{"compound": "monoclinic tantalum palladium selenide (Ta2PdSe6)", "space_group": "C2/m, No. 12", "system": "substitutional sulfur impurity at the selenium site (site 2 of 3), 1 in every 18 substituted", "method": "r²SCAN+D3(BJ)", "lattice parameter a [Å]": 12.53, "b-axis length [Å]": 3.374, "lattice parameter c [Å]": 10.43, "average distance from the dopant site to its 3 nearest neighbors [Å]": 2.428, "volume change per atom [%]": -0.766}
{"compound": "tetragonal zirconium nickel silicide (ZrNi2Si2)", "space_group": "I4/mmm, No. 139", "system": "substitutional cobalt impurity at the nickel site, 1 in every 10 substituted", "method": "DFT (r2SCAN)", "lattice parameter a [Å]": 3.746, "lattice parameter c [Å]": 9.664, "average distance from the dopant site to its 4 nearest neighbors [Å]": 2.255, "volume change per atom [%]": 0.001}
{"compound": "Mg2ScPd2", "space_group": "P-3m1", "system": "Zn substituting for Mg, 1 in 12", "method": "DFT (r2SCAN)", "lattice parameter a [Å]": 4.514, "lattice parameter c [Å]": 5.462, "average distance from the dopant site to its 11 nearest neighbors [Å]": 2.934, "volume change per atom [%]": -0.986}
{"compound": "hexagonal CaIn2 intermetallic", "space_group": "P63/mmc, No. 194", "method": "DFT (r2SCAN)", "lattice parameter a [Å]": 4.904, "lattice parameter c [Å]": 7.811, "lab value": "a = 4.9, c = 7.75 Å (CaIn2 type)"}
{"compound": "tetragonal palladium indium antimonide (Pd6InSb)", "space_group": "P4/mmm, No. 123", "method": "DFT (r2SCAN)", "lattice parameter a [Å]": 5.667, "lattice parameter c [Å]": 3.998}
{"compound": "trigonal Mo2CuAl9 intermetallic", "space_group": "P312, No. 149", "method": "DFT (r2SCAN)", "lattice parameter a [Å]": 4.862, "lattice parameter c [Å]": 8.715}
{"compound": "AlB2-type MgB2", "space_group": "P6/mmm", "system": "Cr substituting for Mg, 1 in 8", "method": "DFT (r2SCAN)", "lattice parameter a [Å]": 3.055, "lattice parameter c [Å]": 3.447, "average distance from the dopant site to its 12 nearest neighbors [Å]": 2.428, "volume change per atom [%]": -2.633}
{"compound": "monoclinic vanadium platinum selenide (VPtSe4)", "space_group": "C2/m, No. 12", "method": "r²SCAN+D3(BJ)", "lattice parameter a [Å]": 24.19, "b-axis length [Å]": 3.609, "lattice parameter c [Å]": 5.916, "density [g/cm^3]": 7.406, "average distance from each atom to its closest neighbor [Å]": 2.451, "interaxial angle β in the conventional cell [°]": 102.6}
{"compound": "AgH3NBr", "space_group": "P21/m", "system": "Hg substituting for Ag, 1 in 8", "method": "DFT (r2SCAN)", "lattice parameter a [Å]": 4.284, "b-axis length [Å]": 5.851, "lattice parameter c [Å]": 6.920, "average distance from the dopant site to its nearest neighbor [Å]": 2.433, "volume change per atom [%]": 1.792}
{"compound": "monoclinic ZrTi2N2O3", "space_group": "C2/m, No. 12", "method": "hybrid DFT (HSE06)", "lattice parameter a [Å]": 10.14, "b-axis length [Å]": 3.912, "lattice parameter c [Å]": 9.942}
{"compound": "YSc2AlO6", "space_group": "R3", "system": "Sn substituting for Al, 1 in 4", "method": "DFT (r2SCAN)", "lattice parameter a [Å]": 5.373, "lattice parameter c [Å]": 14.19, "average distance from the dopant site to its 6 nearest neighbors [Å]": 2.208, "volume change per atom [%]": 2.836}
{"compound": "bcc gold", "method": "DFT (PBEsol)", "lattice parameter a [Å]": 3.244}